First-principles data

Task: estimate the r2SCAN+rVV10 result for (2,4-dimethylpentadienyl)(ethylcyclopentadienyl)ruthenium adsorbed on bare Mo(110) (undissociated, 0.89 molecules/nm²) (remark: partly dissociated, with a bond stretched by over 18%).
Answer: shortest interfacial Ru-Mo bond, adsorbate Ru to substrate Mo 2.62 Å, shortest interfacial C-Mo bond, adsorbate C to substrate Mo 2.23 Å, shortest interfacial H-Mo bond, adsorbate H to substrate Mo 1.91 Å, largest-magnitude change in Ru-C bond length on adsorption (signed) 1.073 Å, largest-magnitude change in C-H bond length on adsorption (signed) 0.121 Å and largest adsorption-induced change in C-C bond length 0.095 Å